Simulation summary

At the r2SCAN level, Mg2Pd3Hg (Cmmm) shows an unscreened free-electron (Drude) plasma energy of 6.02 eV, a lowest of the three principal unscreened plasma energies of 5.24 eV, a −ε_1/ε_2 at 633 nm of 0.84, a solar absorptance at zero transmittance of 31 %, a fraction of daylight transmitted by a 10-nm-thick film of 38 % and a hyperbolic window width of 0.00 eV.
At the r2SCAN+U level, IrNiLa2O6 (P-1) shows an n-type DOS effective mass of 9.4 m_0, a N_c at 300 K of 7.3e+20 cm⁻³, an energy separation to the next conduction band of the same spin of 1.77 eV, an effective mass of a hole (m*_h) of 3.5 m_0, a m_h* (DOS) of 4.1 m_0 and a 300 K effective density of valence-band states N_V of 2.1e+20 cm⁻³.
According to r2SCAN, Al5ZnY6 (Cmmm) has a modulus of rigidity (G) of 40.3 GPa, a Young's modulus of 101 GPa, a Poisson ratio (ν) of 0.25, a D_calc of 4.36 g/cm3, a hydrostatic bulk modulus of 66.4 GPa and a universal anisotropy index A^U of 2.9.
At the r2SCAN level, HfCrPtO6 (P42nm) shows an n-type DOS effective mass of 2.7 m_0, a N_c at 300 K of 1.1e+20 cm⁻³, an energy separation to the next conduction band of the same spin of 0.00 eV, an energy offset to the CBM of the other spin channel of 0.94 eV, an effective mass of a hole (m*_h) of 1.3 m_0 and a m_h* (DOS) of 1.3 m_0.
According to r2SCAN+rVV10, BaCa2EuSb2O (I4mm) has a computed band gap E_g of 0.00 eV.
According to r2SCAN+U, AlCoAg2F7 (P-1) has an elastic modulus c24 of 0.5 GPa, an elastic modulus c25 of 3.3 GPa, an elastic modulus c26 of -7.1 GPa, an elastic modulus c34 of -7.0 GPa, an elastic modulus c35 of 6.6 GPa and an elastic modulus c36 of -6.7 GPa.
At the r2SCAN level, Rh3ZrCa2 (Cmmm) shows a bulk modulus B_0 of 96 GPa.
At the r2SCAN+rVV10 level, Tl3GdP2S8 (P21) shows a NN P–S separation of 2.02 angstrom, a NN Gd–S separation of 2.79 angstrom and a NN Tl–S separation of 3.04 angstrom.